DFT results

crystal  symmetry  system  theory  electron affinity [eV]
Tl<sub>2</sub>CO<sub>3</sub> (dithallium carbonate)  C2/m  (001) slab, thickness t = 19.2 Å  r²SCAN+rVV10  2.76